polar o-ZrO$_{2}$ with 6.25% of the cations replaced by Si (polar-phase (001) in-plane lattice, ε$_{∥}$ = +2%, this phase in its lowest-energy epitaxial orientation, single quasirandom Zr$_{30}$Si$_{2}$O$_{64}$ supercell) was studied in DFT-PBEsol (remark: not checked against measurements; the best-oriented polar phase is strongly distorted), where its relative energy ΔE (vs. monoclinic film) equals 63.6 meV per formula unit.
Within r²SCAN+rVV10, Al-doped tetragonal (P42/nmc) ZrO$_{2}$ with Al on 6.25% of cation sites and compensating vacancies on 1.56% of O sites (polar-phase (111) in-plane lattice, ε$_{∥}$ = +3%, this phase in its lowest-energy epitaxial orientation, single quasirandom Zr$_{30}$Al$_{2}$O$_{63}$ supercell) (remark: this method missed its lab check; the tetragonal cell is distorted, and is tetragonal only on average) is found to have a relative energy ΔE (vs. monoclinic film) of 5.1 meV per formula unit.
polar o-ZrO$_{2}$ with 6.25% of the cations replaced by Ge (polar-phase (001) in-plane lattice, ε$_{∥}$ = +3%, this phase in its lowest-energy epitaxial orientation, single quasirandom Zr$_{30}$Ge$_{2}$O$_{64}$ supercell) was studied in DFT-r2SCAN (remark: not checked against measurements), where its relative energy ΔE (vs. monoclinic film) equals 63.4 meV per formula unit.
Within r²SCAN+rVV10, antipolar orthorhombic (Pbca) Hf0.5Zr0.5O2 with Ge on 6.25% of the cation sites (clamped to the polar phase's (001) plane at +3% biaxial strain, in its own lowest orientation, one quasi-random Hf15Zr15Ge2O64 cell) (remark: not checked against measurements) is found to have a relative energy ΔE (vs. monoclinic film) of 120.4 meV per formula unit.
Within DFT (LDA), tetragonal (P42/nmc) HfO2 with Si on 6.25% of the cation sites (clamped to the polar phase's (111) plane at -3% biaxial strain, in its own lowest orientation, one quasi-random Hf30Si2O64 cell) (remark: the same calculation in r2SCAN+rVV10 missed its lab check; the monoclinic phase is strongly distorted; the tetragonal cell is distorted, and is tetragonal only on average) is found to have a relative energy ΔE (vs. monoclinic film) of -46.5 meV per formula unit.
Within HSE06 on r²SCAN+rVV10 geometries, the antipolar Pbca phase of Hf$_{0.5}$Zr$_{0.5}$O$_{2}$ with Ga substituted on 6.25% of the cation sites and 1.56% of the O sites vacant for charge compensation (polar-phase (001) in-plane lattice, ε$_{∥}$ = +3%, this phase in its lowest-energy epitaxial orientation, single quasirandom Hf$_{15}$Zr$_{15}$Ga$_{2}$O$_{63}$ supercell) (remark: not checked against measurements) is found to have a relative energy ΔE (vs. monoclinic film) of 124.9 meV per formula unit.
Within r²SCAN+rVV10, polar o-Hf$_{0.5}$Zr$_{0.5}$O$_{2}$ with 6.25% of the cations replaced by Si (polar-phase (001) in-plane lattice, ε$_{∥}$ = 0%, this phase in its lowest-energy epitaxial orientation, single quasirandom Hf$_{15}$Zr$_{15}$Si$_{2}$O$_{64}$ supercell) (remark: not checked against measurements; the monoclinic phase is strongly distorted) is found to have a relative energy ΔE (vs. monoclinic film) of 20.6 meV per formula unit.
polar o-HfO$_{2}$ with 6.25% of the cations replaced by Ti (polar-phase (001) in-plane lattice, ε$_{∥}$ = +3%, this phase in its lowest-energy epitaxial orientation, single quasirandom Hf$_{30}$Ti$_{2}$O$_{64}$ supercell) was studied in DFT (LDA) (remark: not checked against measurements), where its relative energy ΔE (vs. monoclinic film) equals 98.2 meV per formula unit.